DFT results

Crystal & Symmetry & Method & Average volume per atom [A^3/atom] \\
\hline
tetragonal InAl2As3 & I-4m2 & PET-OMat-S+D3(BJ) (machine-learned potential) & 24.5 \\